Calculations on one Si atom on free-standing graphene with a four-atom hole (one C and its three neighbours) with transition-state theory on r²SCAN+rVV10 (remark: not checked against measurements; bonds of the sheet break open; only between two bound sites, not for getting free; leaving the opening costs more; rough, by a factor of ten or more; no tunnelling) yield a log10 of the rate constant in s⁻¹ for crossing the barrier through the sheet from the landing site at 25 °C of 0.3, a log10 of the attempt frequency in s⁻¹ for penetrating the sheet from the landing site, 25 °C of 12.5, a log10 of the rate constant in s⁻¹ for crossing the barrier through the sheet from the landing site at 400 °C of 7.1 and a log10 of the attempt frequency in s⁻¹ for penetrating the sheet from the landing site, 400 °C of 12.5.

With transition-state theory on r²SCAN+rVV10, we obtain for an isolated HF molecule on free-standing 1L h-BN with a 4-atom pore formed by removing one N and its three nearest neighbours, whose 6 rim atoms are each bonded to one H (remark: not checked against measurements; rough, by a factor of ten or more; no tunnelling) a log10 of the crossing frequency in s⁻¹ through a single pore from the gas at 1 bar, 25 °C of 3.8, a log10 of the frequency factor in s⁻¹ for passage through a single pore from the gas at 1 bar, 25 °C of 4.4, a log10 of the crossing frequency in s⁻¹ through a single pore from the gas at 1 bar, 400 °C of 4.4 and a log10 of the frequency factor in s⁻¹ for passage through a single pore from the gas at 1 bar, 400 °C of 4.7.

With transition-state theory on HSE06-D3(BJ) on r²SCAN+rVV10 geometries, we obtain for a single Se atom on free-standing graphene with a six-atom, one-ring hole whose 6 edge atoms are each terminated by one H (remark: not checked against measurements; the atom probably desorbs more easily than it passes; rough, by a factor of ten or more; no tunnelling) a log10 of the rate constant in s⁻¹ for crossing the barrier through the sheet from the landing site at 25 °C of -11.2 and a log10 of the rate constant in s⁻¹ for crossing the barrier through the sheet from the landing site at 400 °C of 1.9.

With transition-state theory on RPBE-D3(0) on r²SCAN+rVV10 geometries, we obtain for one Ar atom on free-standing monolayer 1H-WSe2 with two Se vacancies, one in each face and as close as they can be (remark: not checked against measurements; bonds of the sheet break open; new bonds form within the sheet; rough, by a factor of ten or more; no tunnelling) a log10 of the crossing frequency in s⁻¹ through a single pore from the gas at 1 bar, 25 °C of -98.4 and a log10 of the crossing frequency in s⁻¹ through a single pore from the gas at 1 bar, 400 °C of -40.1.

Calculations on a single chlorine atom on a suspended single-layer 1H-WSe₂ membrane with one selenium atom missing from its upper side with transition-state theory on r²SCAN+rVV10 (remark: not checked against measurements; bonds of the sheet break open; the atom probably desorbs more easily than it passes; rough, by a factor of ten or more; no tunnelling) yield a log10 of the escape rate through the sheet in s⁻¹ from where it lands coming from above, T = 25 °C of -107.1, a log10 of the prefactor for crossing the barrier through the sheet in s⁻¹ (from where it lands from above, 25 °C) of 12.5, a log10 of the escape rate through the sheet in s⁻¹ from where it lands coming from above, T = 400 °C of -40.4 and a log10 of the prefactor for crossing the barrier through the sheet in s⁻¹ (from where it lands from above, 400 °C) of 12.6.

With transition-state theory on HSE06-D3(BJ) on r²SCAN+rVV10 geometries, we obtain for an individual F atom on a defect-free, free-standing trigonal prismatic (1H) MoS₂ monolayer (remark: not checked against measurements; bonds of the sheet break open; the atom probably desorbs more easily than it passes; rough, by a factor of ten or more; no tunnelling) a log10 of the rate constant in s⁻¹ for crossing the barrier through the sheet from the landing site at 25 °C of -44.8 and a log10 of the rate constant in s⁻¹ for crossing the barrier through the sheet from the landing site at 400 °C of -13.3.